DFT results

Compound; Symmetry; Case; Theory; Remark; Result
Nb3CaO6; No. 71; -; r2SCAN meta-GGA; -; "lattice constant a 6.677 Å; lattice constant b 7.081 Å; lattice constant c 10.28 Å"
AlFrPo2; No. 15; -; DFT (PBEsol); -; "hole mass (harmonic mean over directions) 0.607 m_e; shear modulus (Hill average) 5.37 GPa; Young's modulus (Hill average) 14.05 GPa; Poisson's ratio (Hill average) 0.308; longitudinal speed of sound in a polycrystal 1.721 km/s"
Zn8S3Se3Te2; No. 156; bismuth at the tellurium position (site 1 of 2), 1 in 6; TM; doubtful: it includes the strain energy of another functional's geometry; substitution energy 1.8 eV
B19 RhMo(001) surface; -; 14.3 Å film; r2SCAN meta-GGA; -; work function 4.8 eV
GaVO3; No. 194; -; DFT (PBEsol); -; net magnetic moment 0.4 μB/atom
Ba3Sr; Cmcm; -; r2SCAN+SOC; doubtful: it includes the strain energy of another functional's geometry; formation energy 0.0 eV/atom
Os2PuSi2; No. 139; -; HSE03; -; "density of states within about 0.2 eV of the Fermi level 0.453 states/eV per atom; spin polarisation near the Fermi level 2.57 %; largest spin moment on one atom 4.798 μB"
Al3Ir2La; No. 63; -; DFT (PBEsol); -; volume 18 Å³/atom
Pt2K2RbCsTe4; No. 5; -; r2SCAN meta-GGA; -; volume 35 Å³/atom
Al4P2AsSb; No. 38; tellurium at the arsenic position, 1 in 6; DFT (PBEsol); doubtful; substitution energy 0.8 eV
Ni2YB2C; No. 139; neutral carbon vacancy, 30-atom cell, from the pure elements; DFT (PBEsol); -; formation energy 0.8 eV
YHSe2; No. 11; nanosheet, 2 layers; vdW-DF2; -; calculated band gap 1.9 eV
SnFeMn2; No. 216; -; r2SCAN+rVV10; -; "density of states within about 0.2 eV of the Fermi level 1.039 states/eV per atom; mean Fermi velocity 2.687 10⁵ m/s; spin polarisation near the Fermi level -59.76 %; largest spin moment on one atom 3.623 μB"
ordered In0.8Ga0.2As; No. 119; neutral gallium-on-indium antisite defect (site 1 of 2), 30-atom cell, from the pure elements; r2SCAN+D3(BJ); -; formation energy -0.1 eV
InGaS2; P63mc; sheet, 1 layer; r2SCAN+D3(BJ); -; formation energy -0.7 eV/atom
Pd4LaGe2; No. 136; tin at the germanium position, 1 in 8; MS-B86bl; -; density of states within about 0.4 eV of the Fermi level 0.542 states/eV per atom
Sn2Tl4La3; No. 12; -; TM; -; volume 29 Å³/atom
WMoGe2Si2; No. 38; -; r2SCAN meta-GGA; -; "density 9.373 g/cm³; mean distance to the nearest neighbour 2.611 Å; lattice constant a 4.619 Å; lattice constant b 13.86 Å; lattice constant c 7.988 Å; mean distance from W to its 10 nearest neighbours 2.661 Å"
ScOCl; No. 59; nanosheet, 3 layers; DFT-LDA; doubtful; hole mass (harmonic mean over directions) 0.741 m_e
In2Co3O8(110) surface; No. 12; 14.8 Å film; HISS; -; largest spin moment on one atom 2.381 μB
Rb2TeO2F4; I4/m; (101) surface, 20.4 Å film; DFT (PBEsol); -; electron affinity 3.2 eV
NaPoSe2; I41/amd; -; r2SCAN meta-GGA; -; density of states within about 0.4 eV of the Fermi level 0.194 states/eV per atom
Ga3Pt2Sc3; -; (10-10) thin film, about 12 Å thick (on the ordered crystal's own axes), with Pd for the outermost Pt; DFT (PBEsol); -; "mean distance to the nearest neighbour 2.699 Å; height between the outermost atoms 10.35 Å; distance from a replaced site to the nearest atom of the rest of the film 2.684 Å"
InCuY4; No. 11; -; HSE06 hybrid DFT; -; calculated band gap 0.0 eV